Computed values

Formula & Symmetry & Functional & Volume [Å³/atom] \\
\hline
Mg2 Pb10 S3 Se6 Te3 & I4/mmm & GGA-PBEsol & 28.0 \\